First-principles data

PdPtAsI in R3m, No. 160, nanosheet, 2-layer-thick film by PBE+D3(BJ) -> mean nearest-neighbor separation 2.557 Å, out-of-plane distance between the outermost atoms 9.787 Å, average spacing between adjacent layers 6.157 Å
TiGeSi in Fdd2, No. 43, (0 1 0) surface plane, slab thickness = 10.8 Å by GGA-PBEsol -> mean nearest-neighbor separation 2.563 Å, height difference between the highest and lowest nuclei in the film 8.842 Å, closest atom–atom distance 2.535 Å
IrPtSi$_{2}$ in P2$_{1}$/m, No. 11, (0 1 0) surface plane, slab thickness = 5.4 Å by GGA-PBE -> mean nearest-neighbor separation 2.366 Å, height difference between the highest and lowest nuclei in the film 3.450 Å, closest atom–atom distance 2.327 Å
MoReNi$_{4}$ in C2/m, No. 12, (1 0 0) surface plane, slab thickness = 7.6 Å by GGA-PBE -> mean nearest-neighbor separation 2.512 Å, height difference between the highest and lowest nuclei in the film 6.226 Å, closest atom–atom distance 2.501 Å
InAlCTe in R3m, (11-20) surface, 7.7 Å film by GGA-PBEsol -> mean nearest-neighbor separation 2.159 Å, height difference between the highest and lowest nuclei in the film 6.562 Å, closest atom–atom distance 1.885 Å
InAlAsSb in R3m, (11-20) surface, 3.9 Å film by GGA-PBEsol -> mean nearest-neighbor separation 2.527 Å, height difference between the highest and lowest nuclei in the film 3.495 Å, closest atom–atom distance 2.411 Å
ScAlO$_{3}$ in R3c, No. 161, (11$\bar{2}$0) surface plane, slab thickness = 5.1 Å by GGA-PBEsol -> mean nearest-neighbor separation 1.884 Å, height difference between the highest and lowest nuclei in the film 4.181 Å, closest atom–atom distance 1.797 Å
Ga-I, (0 1 0) surface plane, slab thickness = 11.6 Å by GGA-PBE -> mean nearest-neighbor separation 2.648 Å, height difference between the highest and lowest nuclei in the film 9.653 Å, closest atom–atom distance 2.598 Å
ordered Sc$_{0.5}$In$_{0.5}$N in R$\bar{3}$m, No. 166, (11$\bar{2}$0) surface plane, slab thickness = 6.6 Å by GGA-PBE -> mean nearest-neighbor separation 2.130 Å, height difference between the highest and lowest nuclei in the film 4.801 Å, closest atom–atom distance 2.070 Å
In2Ga2S3Te in Cm, sheet, 1 layer by PBE+D3(BJ) -> mean nearest-neighbor separation 2.460 Å, out-of-plane distance between the outermost atoms 5.691 Å, lattice constant a 3.863 Å, lattice parameter b 13.25 Å
ScZrGa2 in Pmmm, (110) surface, 7.2 Å film by GGA-PBEsol -> mean nearest-neighbor separation 2.817 Å, height difference between the highest and lowest nuclei in the film 5.007 Å, closest atom–atom distance 2.738 Å
rock-salt ZrN, (1 1 0) surface plane, slab thickness = 8.0 Å by GGA-PBEsol -> mean nearest-neighbor separation 2.170 Å, height difference between the highest and lowest nuclei in the film 6.243 Å, closest atom–atom distance 2.137 Å
BN in Fmm2, No. 42, nanosheet, 2-layer-thick film by rev-vdW-DF2 -> mean nearest-neighbor separation 1.449 Å, out-of-plane distance between the outermost atoms 3.325 Å, average spacing between adjacent layers 3.324 Å
Ni4InSb in P-6m2, (11-20) surface, 4.2 Å film by DFT-LDA -> mean nearest-neighbor separation 2.468 Å, height difference between the highest and lowest nuclei in the film 2.835 Å, closest atom–atom distance 2.445 Å
TiO2 in Pnma, (001) surface, 9.0 Å film by GGA-PBEsol -> mean nearest-neighbor separation 1.841 Å, height difference between the highest and lowest nuclei in the film 7.752 Å, closest atom–atom distance 1.787 Å
Ti$_{2}$Sb in I4/mmm, No. 139, (0 0 1) surface plane, slab thickness = 22.2 Å by GGA-PBE -> mean nearest-neighbor separation 2.782 Å, height difference between the highest and lowest nuclei in the film 19.24 Å, closest atom–atom distance 2.773 Å